[r²SCAN+rVV10 with HSE06 band edges] P21/c SrNb2O6(010) on Fd-3m Ge(110): valence offset (film less substrate) = -4.37 eV, conduction offset (film less substrate) = -0.54 eV